DFT results

Calculations on Pb2LaNbO6 (Pmm2) (-2% uniaxial strain along [001]) with PBEsol yield a mean electron mass of 0.39 m_e.